Simulation summary

Task: estimate the SevenNet-l3i5 (machine-learned potential) result for the Ir_Ru defect in Co₃Ru (space group P6₃/mmc, no. 194) (1/6 substitution).
Answer: substitutional energy -0.14 eV

Task: estimate the PBEsol result for a freestanding sheet of InGaSSe.
Answer: E_vac − E_VBM 5.84 eV